{"compound": "initially bare tetragonal SrTiO3(001), TiO2-ended, after adsorbing 2.5 HCl per nm²", "system": "1.21 nm² cell", "method": "r²SCAN+rVV10", "valence band maximum of the slab's upper half relative to vacuum [eV]": -7.61, "lowest unoccupied eigenvalue of the upper half of the slab, aligned to the vacuum level [eV]": -5.14}
{"compound": "initially bare anatase TiO2(001), after replacing 7.0 O per nm² by 2 Cl each", "system": "1.28 nm² cell", "method": "r²SCAN+rVV10", "remark": "a rebuilt layer, which a real surface needn't reach; the starting surface has a lower form", "valence band maximum of the slab's upper half relative to vacuum [eV]": -8.42, "lowest unoccupied eigenvalue of the upper half of the slab, aligned to the vacuum level [eV]": -6.19}
{"compound": "4H-SiC(112̄0) with 7.5 HBr nm⁻² adsorbed on the initially clean surface", "system": "1.07 nm^2 surface supercell", "method": "HSE06//r²SCAN+rVV10", "remark": "r2SCAN+rVV10 missed its lab check on level shifts", "valence band maximum of the slab's upper half relative to vacuum [eV]": -6.92, "lowest unoccupied eigenvalue of the upper half of the slab, aligned to the vacuum level [eV]": -3.19}
{"compound": "initially bare diamond(100), with symmetric dimers (2×1), after adsorbing 2.0 Cl per nm²", "system": "1.01 nm² cell", "method": "r²SCAN+rVV10", "remark": "r2SCAN+rVV10's magnetism here may be an artefact; this method missed its lab check on level shifts", "valence band maximum of the slab's upper half relative to vacuum [eV]": -6.04, "lowest unoccupied eigenvalue of the upper half of the slab, aligned to the vacuum level [eV]": -4.14}
{"compound": "Ge(110), with one H on each top Ge atom, after adsorbing 2.9 HCl per nm²", "system": "1.36 nm² cell", "method": "r²SCAN+rVV10", "remark": "a rebuilt layer, which a real surface needn't reach; this method missed its lab check on level shifts", "valence band maximum of the slab's upper half relative to vacuum [eV]": -5.21, "lowest unoccupied eigenvalue of the upper half of the slab, aligned to the vacuum level [eV]": -4.00}